Calculations on a neutral Cu vacancy in Zr2Pd2Cu2GaAl (space group P-4m2) (32-atom cell) with DFT-r2SCAN yield a mean outward displacement of first-shell atoms from the defect site of -0.043 angstrom and a maximum displacement of a host atom from its unrelaxed position of 0.121 angstrom. With DFT-r2SCAN, we obtain for V_Si^{0} in Tl2HgSiSe4 (space group I-42m) (periodic cell with 32 atoms) a mean outward displacement of first-shell atoms from the defect site of 0.676 angstrom and a maximum displacement of a host atom from its unrelaxed position of 1.144 angstrom. Calculations on Vac_V^{0} in V2MoCr (space group P4/mmm) (periodic cell with 32 atoms) with DFT-r2SCAN yield a mean outward displacement of first-shell atoms from the defect site of -0.025 angstrom and a maximum displacement of a host atom from its unrelaxed position of 0.113 angstrom. Calculations on a neutral S vacancy (site 3 of 3) in Zn6S5Se (space group C222) (24-atom cell) with DFT-HSE06 yield a mean outward displacement of first-shell atoms from the defect site of -0.087 angstrom and a maximum displacement of a host atom from its unrelaxed position of 0.657 angstrom. Calculations on V_Pd^{0} (site 3 of 5) in Y3TaPd12 (space group P4/mmm) (periodic cell with 32 atoms) with DFT-r2SCAN (remark: doubtful: the cell, or its vacuum, may be too small for this result) yield a mean outward displacement of first-shell atoms from the defect site of -0.001 angstrom and a maximum displacement of a host atom from its unrelaxed position of 0.031 angstrom. Calculations on V_F^{0} in LiF2H (space group P63/mmc) (periodic cell with 32 atoms) with DFT-HSE06 yield a mean outward displacement of first-shell atoms from the defect site of -0.567 angstrom and a maximum displacement of a host atom from its unrelaxed position of 0.567 angstrom. With DFT-r2SCAN, we obtain for V_Sr^{0} (site 1 of 2) in Sr8AuP5 (space group I-4) (periodic cell with 28 atoms) a mean outward displacement of first-shell atoms from the defect site of -0.054 angstrom and a maximum displacement of a host atom from its unrelaxed position of 0.580 angstrom. With DFT-r2SCAN, we obtain for V_S^{0} in Cd3STe2 (space group Imm2) (periodic cell with 30 atoms) a mean outward displacement of first-shell atoms from the defect site of -0.187 angstrom and a maximum displacement of a host atom from its unrelaxed position of 0.868 angstrom. Calculations on V_Sn^{0} (site 1 of 3) in Sn3Si4C3 (space group Cm) (periodic cell with 30 atoms) with DFT-r2SCAN (remark: doubtful: a label or description may not fit the structure that was computed) yield a mean outward displacement of first-shell atoms from the defect site of -0.053 angstrom. Calculations on V_Ge^{0} (site 1 of 3) in SnGe3Si10 (space group Cm) (periodic cell with 28 atoms) with DFT-PBEsol yield a mean outward displacement of first-shell atoms from the defect site of -0.536 angstrom and a maximum displacement of a host atom from its unrelaxed position of 1.444 angstrom. Calculations on V_Si^{0} (site 1 of 2) in SrSi2 (space group R-3m) (periodic cell with 24 atoms) with DFT-r2SCAN yield a mean outward displacement of first-shell atoms from the defect site of 0.241 angstrom and a maximum displacement of a host atom from its unrelaxed position of 0.250 angstrom. With DFT-PBEsol, we obtain for a neutral Co vacancy (site 3 of 6) in Ta2NbMoCo12 (space group C2) (32-atom cell) a mean outward displacement of first-shell atoms from the defect site of -0.016 angstrom and a maximum displacement of a host atom from its unrelaxed position of 0.097 angstrom. With DFT-r2SCAN, we obtain for neutral vanadium on the Pd site (site 4 of 5) in VPd14Al (space group P4/mmm) (periodic cell with 32 atoms) a mean outward displacement of first-shell atoms from the defect site of -0.008 angstrom and a maximum displacement of a host atom from its unrelaxed position of 0.111 angstrom. Calculations on Al_S^{0} (site 3 of 3) in Al2S3 (space group C2/m) (periodic cell with 60 atoms) with DFT-r2SCAN yield a mean outward displacement of first-shell atoms from the defect site of 0.030 angstrom and a maximum displacement of a host atom from its unrelaxed position of 0.443 angstrom. Calculations on V_Ge^{0} (site 1 of 3) in Sr2Ir3AgGe4 (space group C222) (periodic cell with 30 atoms) with DFT-r2SCAN yield a mean outward displacement of first-shell atoms from the defect site of 0.056 angstrom and a maximum displacement of a host atom from its unrelaxed position of 0.087 angstrom. With DFT-r2SCAN, we obtain for V_Y^{0} in LaYAl2 (space group Fm-3m) (periodic cell with 32 atoms) a mean outward displacement of first-shell atoms from the defect site of -0.018 angstrom and a maximum displacement of a host atom from its unrelaxed position of 0.095 angstrom.